Calculated properties

MgGeN₂ (P3m1), uniaxial [0001] strain of +1.6%; PBE+D3; total energy per atom referenced to zero strain: 2.416 meV/atom; uniaxial stress (tension positive): 4.089 GPa